First-principles data

polar Pca2₁ phase of ZrO2 with 3.12 cat.% Mg and compensating vacancies on 1.56% of O sites, in-plane lattice fixed to the polar phase's (111) plane at +2% biaxial strain, most stable orientation of this phase, one Zr31MgO63 special quasirandom structure; r²SCAN+rVV10; volume per cation site 34.66 Å³; mean in-plane stress (positive if tensile) 6.2 GPa
interstitial molecular O2 in amorphous indium zinc oxide (In:Zn = 5:1), at a site beside a void where it rests at charge 0 as a triplet O2 molecule, with O bonded to In at 2.65 Å, and O bonded to In at 2.54 Å; HISS (remark: a learned potential made the glass; not checked against measurements, and a related check on crystals missed; one site in one model); transition level below conduction band (0/-2) 0.68 eV; transition level below conduction band (0/-1) 1.30 eV; transition level below conduction band (-1/-2) 0.07 eV
amorphous oxide with a metal composition of In:Ga:Zn = 1:2:1, Ga atom (neighbours O at 1.84, 1.91 and 1.96 Å; nearest metal Zn at 2.84 Å; 1.71 Å from the defect) with the most spin in its sphere at an O vacancy (charge +1; the missing O was bonded to 1 In and 2 Ga; nearest metals Ga at 1.7 Å, In at 2.7 Å, Ga at 2.9 Å, Ga at 3.0 Å and Zn at 3.1 Å); LAK on r²SCAN geometries (remark: not checked against measurements; a learned potential made the glass; the isotropic part lacks core polarization; this form is never the stable one in HSE06); isotropic ⁶⁹Ga hyperfine coupling 3712 MHz; principal ⁶⁹Ga hyperfine value (smallest in size) 3628 MHz; principal ⁶⁹Ga hyperfine value (middle in size) 3629 MHz; principal ⁶⁹Ga hyperfine value (largest in size) 3879 MHz
isolated slab with 2 metal-atom layers built from bulk ferroelectric Pca21 HfO2 in the (111) orientation, polar axis: c, supercell: 1x2, area: 90 Å², O²⁻ moved from − face to + face: 1 per supercell, face signs: as-cut polarization; r²SCAN+rVV10 (remark: not checked against measurements; the film left that phase as it relaxed, and what it became depends on the search); excess energy per surface area (mean of both faces, relative to the crystal) 1.616 J/m²; energy relative to the bulk monoclinic (P21/c) phase 1177.2 meV per cation; energy change from the bare film (per pair of charges put on the faces, negative if favorable) 0.138 eV; vacuum level at the polarization's positive face minus that at its negative face -0.48 eV
α-cristobalite SiO2(101) with 2.4 OSiMe3 and 2.4 OH per nm², C atom (in a molecule with no bond to the surface; bonded to 3 H and O) of intact adsorbed MeOH, coverage 0.61 per nm²; HSE06 ΔSCF on r²SCAN+rVV10 geometries (remark: its lab check passed, but had no case like this; one of several forms of this termination); core-level C 1s binding energy (from the vacuum level of the adsorbate-free surface, calibrated to one measured line) 291.27 eV
Cu [Fm-3m], Ti_Cu at the ISF on the (111) plane; RPBE on r²SCAN geometries (remark: not checked against measurements); segregation energy (on the site nearest the fault plane, negative if bound) 0.005 eV; segregation energy (on the lowest site near the fault, negative if bound) -0.011 eV
isolated system of one neutral argon atom and one neutral selenium atom, lowest-lying state found, measured from the free-atom dissociation limit; scalar-relativistic Hartree-Fock (remark: not checked against measurements); interaction energy (1.8 Å apart) 5.778 eV; interaction energy (2 Å apart) 3.554 eV; interaction energy (2.2 Å apart) 2.633 eV; interaction energy (2.4 Å apart) 1.587 eV; interaction energy (2.6 Å apart) 0.885 eV; interaction energy (2.8 Å apart) 0.488 eV
gas-phase reaction SeMe(NMe2) → SeMe + NMe2; PBE0-D3(BJ) (remark: not checked against measurements); bond dissociation enthalpy at 298 K 192.8 kJ/mol; reaction entropy at 298 K and 1 bar 177 J/(mol K)
amorphous La2O3/amorphous SiO2 heterostructure, O atom (bonded to 4 La at 2.23 to 2.73 Å; 1.6 Å into the amorphous La2O3 from the interface) in a stack; HSE06 ΔSCF (remark: atoms' shifts narrowly missed their lab check; one small model of the interface); core-level O 1s binding-energy shift (relative to the mean line inside the amorphous La2O3) 0.47 eV
amorphous Si3N4 with 4.3 NH2 and 4.3 NH per nm², MoO2Cl2 adsorbed on a full inhibitor layer of benzotriazole (bound by benzotriazole + NH2* → C6H4N3* + NH3; 3.4 per nm²), 1.16 nm² cell, gas at 10 Pa; transition-state theory on rev-vdW-DF2//r²SCAN+rVV10 (remark: not checked against measurements; one patch of a glass that a learned potential made; the slab has a lower form; with estimated vibrations); log10 of the equilibrium fractional coverage by the intact molecule, ignoring reactions (400 °C) -9.2
aqueous-phase conversion of [MoOF3(OH)(H2O)]⁻ to [MoOF4(H2O)]⁻ by HF with release of H2O; r²SCAN-D4/SMD//B3LYP-D4 with 12 explicit outer waters (remark: not checked against measurements, and ωB97M-V/SMD's mean absolute error on binding constants is 1.8 log units); log10 of the equilibrium constant at 25 °C 3.6
reaction Ti(CH3C(CH2)CH3)CpCl2* → TiCpCl2* + CH3C(CH2)CH3* on Al-terminated γ-TiAl(110); RPBE//rev-vdW-DF2 (remark: may include the slab's own magnetism; no saddle, as the path falls straight to the products); energy of the proposed path's top above the adsorbed reactant 0.18 eV
a-SiO2 (1 OH per 6 Si, Si36O75H6 supercell), one He atom, in the ring of 7 Si and 7 O forming one cell's limiting constriction, whose centre lies 2.19 Å from the nearest atom of the undistorted network, shortest contact 2.42 Å for He···O; r²SCAN on r²SCAN+rVV10 geometries (remark: not checked against measurements; the glass is a bond-switching model); barrier to permeation (highest point of the easiest path through the glass, relative to the free gas) 0.21 eV; barrier to diffusion (highest point of the easiest path through the glass, relative to the lowest site) 0.21 eV
CoH(PF2)(PF3)2/CoAl(110) with mixed Al/Co termination; optB88-vdW//rev-vdW-DF2 (remark: the same calculation in rev-vdW-DF2 missed its lab check; the program warned about an electronic state; some starts fell apart, so it may be short-lived); formation energy (against Co(s), HF(g), PH3(g) and H2(g)) -8.40 eV
gas-phase dissociative electron attachment e⁻ + EtCOOH → CH3CHC(O)OH⁻ + H, parent molecule: propionic acid; r²SCAN-D4//ωB97X-D3(BJ) (remark: not checked against measurements); thermochemical threshold energy at 0 K 2.36 eV
(Mg, Si)-codoped w-GaN with Mg on 4.17% and Si on 4.17% of cation sites, no applied stress, one SQS realization with cell contents Ga44Mg2Si2N48; DFT (LDA) (remark: not checked against measurements); static permittivity perpendicular to c (at fixed strain) 9.69; static permittivity along c (at fixed strain) 10.66
low-density amorphous InGaZnO4 (4.75 g/cm³), O atom (bonded to 1 In, 1 Ga and 1 Zn; 3.82 Å from the defect) at interstitial H (charge -1; as H on metal; nearest metals In at 1.8 Å, Ga at 2.8 Å, In at 3.1 Å, In at 3.1 Å and Zn at 3.2 Å); HSE06 on r²SCAN geometries (remark: such values missed their lab check; a learned potential made the glass; usually not the lowest form at this charge); quadrupole coupling C_Q of ¹⁷O 3.31 MHz
polar orthorhombic (Pca21) Hf0.5Zr0.5O2 with Ga on 6.25% of the cation sites and compensating vacancies on 1.56% of the O sites, (001) film at -1% biaxial strain, one quasi-random Hf15Zr15Ga2O63 cell, uniform polarization reversal with oxygen crossing the cation planes, through Pbcm; DFT-PBEsol (remark: not checked against measurements); switching barrier 135.6 meV per formula unit; energy of the reversed state relative to the start, with the dopants left in place 7.4 meV per formula unit; spontaneous polarization (half the charge switched along c) 69.7 μC/cm²
the reaction C2H5* → CH3* + CH2* on Al-terminated Al3Ta(110); optB88-vdW//rev-vdW-DF2 (remark: the same calculation in rev-vdW-DF2 missed its lab check); activation barrier from the adsorbed reactant 2.00 eV
a free-standing (101) film of 5 cation layers cut from tetragonal (P42/nmc) Hf0.5Zr0.5O2, indexed on a 3.6 × 3.6 × 5.2 Å cell, Hf and Zr in alternate planes, with 1 HCl taken up on each face per 45 Å² cell; r²SCAN+rVV10 (remark: not checked against measurements); mean bond length in cation layer 1 (counted from the surface, mean of both faces) 2.149 Å; mean bond length in cation layer 2 (counted from the surface, mean of both faces) 2.151 Å; mean bond length in cation layer 3 (counted from the surface, mean of both faces) 2.154 Å
SiH(GeH3)F-H in water, reactant state, dash marks the bond to be attacked; ωB97M-V/SMD//B3LYP-D4; Si-H Wiberg bond order (bond to the leaving group) 0.92; intrinsic atomic orbital charge on the central Si 0.96 e; intrinsic atomic orbital charge on the leaving H -0.16 e; HOMO energy -10.091 eV; LUMO energy (may be a diffuse state) 0.988 eV
wurtzite Al0.67Sc0.33N containing 16.7 at.% gallium relative to total cations, (0001) thin film under -2% biaxial strain, one quasirandom Al24Sc16Ga8N48 supercell; DFT-r2SCAN (remark: not checked against measurements); lattice constant a 3.207 Å; lattice constant c 5.177 Å
TiN (100), bare, reaction IMe → C5H8N2* (in which its C bonds to the surface's N; IMe = 1,3-dimethylimidazol-2-ylidene), cell footprint 1.16 nm²; r²SCAN+rVV10; length of the new C-N bond in the product 1.46 Å
CH3 adsorbed on Si-terminated TiSi(210) (axes b < c < a); detailed balance with unit sticking on RPBE//rev-vdW-DF2 (remark: the same calculation in rev-vdW-DF2 missed its lab check on binding energies); log10 of the desorption rate constant in s⁻¹ (200 °C) 2.8; log10 of the desorption rate constant in s⁻¹ (300 °C) 5.2; log10 of the desorption rate constant in s⁻¹ (400 °C) 6.9